DFT results

Within DD-r2SCAN, a substitutional zinc dopant (Zn$_{\mathrm{Si}}$) in diamond cubic Si (space group Fd$\bar{3}$m) (in its lowest form at each charge) is found to have a relaxation volume (charge state -2, electron reservoir at the VBM) of 1.3 Å^3, an Ω$_{rel}$ for q = -2 with E$_{F}$ at the conduction-band minimum of 6.8 Å^3, a sensitivity of the defect formation energy to biaxial tensile strain in the (001) plane, charge state -2, electron chemical potential at the VBM of -10 meV/% and a strain derivative of the defect formation energy under uniaxial tension along [110], charge state -2, Fermi level at the VBM of -5 meV/%.
The vacancy–bismuth complex (V$_{\mathrm{Si}}$–Bi$_{\mathrm{Si}}$) in 4H-SiC (in the lowest form on its migration path) was studied in HSE06 (remark: a rival form or path lies close; not checked against measurements), where its relaxation volume (charge state +1, electron reservoir at the VBM) equals 1.3 Å^3 and its Ω$_{rel}$ for q = +1 with E$_{F}$ at the conduction-band minimum equals 1.7 Å^3.